r2SCAN run on IrNi₇ (space group No. 225), [001] axis strained uniaxially by +1.5% finished: magnetization M = 0.73 μB/atom
PBEsol run on EuSrTi₂O₆ (space group No. 121), at p = 2 GPa finished: magnetization M = 0.68 μB/atom
optB88-vdW run on Fe₆AlGe (space group No. 187), in the ferromagnetic phase finished: magnetization M = 1.55 μB/atom
vdW-DF2 run on PdCo₂Pt₅Ni₂ (space group No. 10) finished: magnetization M = 0.67 μB/atom
r²SCAN-L run on Sc₃FeIn (space group No. 221), in the La₃FeIn lattice finished: magnetization M = 0.04 μB/atom
r²SCAN+rVV10 run on TaCo₄Ge₅ (space group No. 123) finished: magnetization M = 0.35 μB/atom
optB86b-vdW run on L21 FeNi₂Ga, magnetic configuration: parallel finished: magnetization M = 0.79 μB/atom [measured: FeNi2Ga (orthorhombic martensite): saturation moment per atom 0.792 μB (5 K)]
AM05 run on TiMnFe4 (space group F-43m), +3.38% shear strain between [001] and [110] finished: magnetization M = 1.60 μB/atom
HSE06 run on Co₄Au (space group No. 87), collinear AFM, moments changing sign from one (001) plane to the next finished: magnetization M = 0.00 μB/atom
WC run on MnPt₂Al (space group No. 65), (010) biaxial strain, ε = +1% (remark: not the ground state) finished: magnetization M = 1.05 μB/atom
optPBE-vdW run on Mn4C3O (space group Cmmm) finished: magnetization M = 1.29 μB/atom
r2SCAN run on Ba₂LaIrO₆ (space group No. 12), (001) biaxial strain, ε = -1% finished: magnetization M = 0.20 μB/atom
PBE+U run on ordered Cs₀.₅Rb₀.₅VF₄ (space group No. 129) finished: magnetization M = 0.00 μB/atom
r2SCAN run on hexagonal tricobalt nitride, collinear AFM, moments changing sign from one (0001) plane to the next finished: magnetization M = 0.00 μB/atom
PBEsol run on AlVNb2O8 (space group Cm), spins ferromagnetic finished: magnetization M = 0.17 μB/atom
N12 run on Ru₄Co₂MnNi (space group No. 38) (remark: doubtful) finished: magnetization M = 0.18 μB/atom